First-principles data

Within revPBE, NiPdGeSi in Pmn21 is found to have a volume per atom of 14.8 A^3/atom.

TaNb3Se8 in P2/m (+1.5% uniaxial strain along [100]) was studied in GFN1-xTB (tight binding), where its volume per atom equals 18.5 A^3/atom.